DFT results

## Mg4RhCu3 (space group #123), Au on the Rh site (Au_Rh), 1 in 4
DFT (r2SCAN) results
substitution energy: -0.2 eV

## ordered In0.25Ga0.75N (space group #25), neutral N vacancy (V_N) (next to 2 Ga and 2 In), 32-atom cell, from the pure elements
DFT (LDA) results
remark: doubtful: it includes the strain energy of another functional's geometry
formation energy: 2.7 eV

## Ir2Cu3Al3 (space group P3m1), (11-20) surface, 8.3 Å film
hybrid DFT (HSE06) results
calculated band gap: 0.0 eV

## Ba5Sr2(11-20) (space group #166), 6.8 Å film
BEEF-vdW results
work function: 2.5 eV

## In3BiTe4 (space group I4/mmm), (100) surface, 6.2 Å film
DFT (r2SCAN) results
remark: doubtful
density of states within about 0.2 eV of the Fermi level: 0.376 states/eV per atom

## VTe2 (space group R3m), sheet, 1 layer
vdW-DF2 results
electron affinity: 5.1 eV

## Mg2Cd2ZnTe5 (space group #8), Se on the Te site (Se_Te) (site 1 of 5), 1 in 15
r²SCAN+D3(BJ)-ATM results
substitution energy: -0.7 eV

## tungsten (space group #223), substitutional Ti impurity (Ti_W) (14-fold site), 12.5% Ti
TASK results
density of states within about 0.4 eV of the Fermi level: 0.596 states/eV per atom